Computed values

r2SCAN run on Ba2TaO4 (I4/mmm), at 2 GPa finished: lowest optical phonon at the zone centre (negative if imaginary) = 96.00 cm⁻¹
r2SCAN run on Rb2PdHg2Cl8 (C2/m) finished: lowest optical phonon at the zone centre (negative if imaginary) = 19.05 cm⁻¹, mean electronic relative permittivity = 3.193, long-wavelength refractive index (mean over directions) = 1.787
PBEsol run on silica (I-42d), +3% uniaxial strain along [110] finished: lowest optical phonon at the zone centre (negative if imaginary) = 110.3 cm⁻¹, mean electronic relative permittivity = 2.204, long-wavelength refractive index (mean over directions) = 1.484 [expt.: unstrained SiO2 (amorphous): electronic permittivity = 2.25; unstrained SiO2 (cristobalite): refractive index = 1.487 (at 589 nm)]
PBEsol run on layered perovskite LiLaTiO4 finished: lowest optical phonon at the zone centre (negative if imaginary) = 75.37 cm⁻¹, mean lattice thermal conductivity at 300 K = 5.554 W/(m K), lattice thermal conductivity across the c axis at 300 K = 6.277 W/(m K), lattice thermal conductivity along the c axis at 300 K = 4.106 W/(m K), mean lattice thermal conductivity at 300 K with a single isotope of each element = 5.589 W/(m K)